Computed values

At the r2SCAN+rVV10 level, a Hg2CdSeS2(100) slab (space group Cmc21, #36) shows a γ_surf of 0.29 J/m^2.